Calculated properties

* hexagonal La₂O₃ (P3̄m1), defect pair of a N-on-O substitution and a N-on-O substitution, charge +2, spin 1, on the O site with 6 La at a mean 2.73 Å and the O site with 4 La at a mean 2.39 Å, about Cs symmetry, nucleus: La with 6 O at 2.31 to 2.75 Å and 1 N at 2.70 Å, 2.7 Å from the atom with the most spin: r2SCAN on HSE06 geometries local spin population from Voronoi analysis 0.032 electrons
* polar orthorhombic HfO₂ (Pca2₁), defect pair of a Mg-on-Hf substitution and a La-on-Hf substitution, charge 0, spin 1/2, about C1 symmetry, nucleus: Hf with 7 O at 2.02 to 2.25 Å, 4.59 Å from the atom with the most spin: r2SCAN on HSE06 geometries (remark: the electron may be partly the host's own) local spin population from Voronoi analysis 0.002 electrons
* zircon-type HfSiO₄, defect pair of a Si-on-Hf antisite defect and a B-on-Si substitution, charge 0, spin 1/2, about C1 symmetry, nucleus: Si with 4 O at 1.57 to 1.67 Å, 3.25 Å from the atom with the most spin: PBEsol on HSE06 geometries (remark: a lower, rearranged state exists) local spin population from Voronoi analysis 0.001 electrons
* zinc-blende GaP (F-43m), Mg on Ga's site next to O on P's site, charge -1, spin 1/2, about Cs symmetry, nucleus: Ga with 4 P at 2.35 to 2.36 Å, 3.87 Å from the atom with the most spin, mean of 2 alike: DD-PBE0 on HSE06 geometries local spin population from Voronoi analysis 0.027 electrons